Calculated properties

At the GGA-PBE level, the (110) surface plane of pyrite IrO₂ (6.9-Å-thick slab) shows an electronic density of states near the Fermi level (within about 0.2 eV) of 0.603 states/eV per atom.